MgScIr4 [F-43m] / MACE-MPA-0 (machine-learned potential) / bulk elastic modulus 201 GPa
ZnGa₆Al [P4/mmm], at 10 gigapascals / PBEsol (remark: doubtful: it relaxed to a cell whose proportions differ from the given one's by over 8%) / bulk elastic modulus 107 GPa
Cd₃Y₄Fe₂ [P2/m] / MACE-MPA-0 (machine-learned potential) / bulk elastic modulus 51 GPa
Ag₅Cu₃ [Amm2] / EAM (force field) / bulk elastic modulus 114 GPa
In₄B₂P₃As₃ [P3m1] / PBEsol / bulk elastic modulus 71 GPa
ScCl₃ (scandium trichloride) [P6₃/m] / PBEsol / bulk elastic modulus 11 GPa
Ca₂RuBiO₆ [C2/m] / PET-OMat-S (machine-learned potential) / bulk elastic modulus 129 GPa
Zr₂Ru₃PdSi₂Ge [Amm2] / PET-OMat-S (machine-learned potential) / bulk elastic modulus 186 GPa